First-principles data

crystal	case	method	remark	Cu 2p3/2 BE (vs. EF, one-point calibration to experiment) [eV]	Cu 2p3/2 CLS relative to the substrate component [eV]	initial-state contribution to the substrate-referenced copper 2p3/2 binding-energy shift [eV]	relaxation contribution to the Cu 2p3/2 chemical shift with respect to the substrate peak [eV]
bare (111)-oriented copper surface	surface Cu atom (bonded to 9 Cu, and to Mo of the adsorbate; 0.2 Å below the adsorbate-free surface's top heavy atom) beside the adsorbed product of the step MoF6 → MoF5* + F*, adsorbed at a surface density of 1.14 × 10¹⁴ per cm²	r²SCAN ΔSCF on r²SCAN+rVV10 geometries	its lab check passed, but had no case like this; may be in another magnetic state; the product may have lower forms	932.47	-0.34	0.10	-0.44